At the DFT (PBEsol) level, ZnScAlSnN4 (Pm) shows a bulk modulus K of 156 GPa.
According to MACE-MPA-0 (machine-learned potential), CaNiAsN (P4/nmm) has a bulk modulus K of 109 GPa.
According to vdW-DF2, NaMg<sub>2</sub>AlSe<sub>2</sub>S<sub>2</sub> (Fmm2) (remark: doubtful: it relaxed to a cell whose proportions differ from the given one's by over 8%) has a bulk modulus K of 43 GPa.
According to SevenNet-0 (machine-learned potential), ScTi<sub>2</sub>Co<sub>3</sub> (P4/mmm) has a bulk modulus K of 142 GPa.
According to DFT (PBEsol), Fe<sub>3</sub>Co<sub>3</sub>Ni (I4mm) has a bulk modulus K of 209 GPa.
At the PET-OMAD-S (machine-learned potential) level, Ru<sub>2</sub>Ir<sub>3</sub>Zn (P4/mmm) shows a bulk modulus K of 279 GPa.
At the SevenNet-0 (machine-learned potential) level, TiNb<sub>2</sub>Mo<sub>6</sub> (P-31m) shows a bulk modulus K of 229 GPa.
At the DFT (r2SCAN) level, Nb<sub>2</sub>Mn<sub>3</sub>Ge (P6<sub>3</sub>/mmc) (remark: doubtful) shows a bulk modulus K of 132 GPa.
According to DFT (PBEsol), Fr<sub>2</sub>NiCl<sub>6</sub> (Fm-3m) has a bulk modulus K of 11 GPa.
According to hybrid DFT (HSE06), Sc<sub>2</sub>AlN<sub>3</sub> (C2/m) has a bulk modulus K of 230 GPa.
According to PET-OMAD-S+D3(BJ) (machine-learned potential), ordered Cs<sub>2</sub>Te<sub>2.5</sub>Se<sub>0.5</sub> (Cm) has a bulk modulus K of 21 GPa.
According to MACE-MPA-0 (machine-learned potential), La<sub>2</sub>Rh<sub>2</sub>Au (P2/m) has a bulk modulus K of 77 GPa.